| crystal | space group | case | theory | result |
|---|---|---|---|---|
| Hf2TlC MAX phase (10-10) | - | film 14.3 angstroms in thickness | r²SCAN+SOC | computed band-gap energy 0.00 eV |
| TaMoN | P4/nmm, No. 129 | hafnium-for-molybdenum substitution (HfMo), substituted fraction x = 1/8 | DFT (r2SCAN) | substitution energy 0.50 eV |
| Y5Bi4Te | I4/m, No. 87 | neutral bismuth monovacancy (VBi), 30 atoms per supercell | DFT-PBEsol | DOS within ~0.4 eV of EF 0.352 states/eV per atom |
| KGeF3 | P21/m, No. 11 | - | hybrid DFT (HSE06) | E_f -2.54 eV/atom |